AlCoFe4, thin (110)-oriented layer, ≈8 Å thick, Al → Ga substitution at the outermost Al sites / AM05 / net magnetic moment 1.83 μB per atom
CoRuNi2Si2 in Pmn21 / GGA-PBEsol / net magnetic moment 0.12 μB per atom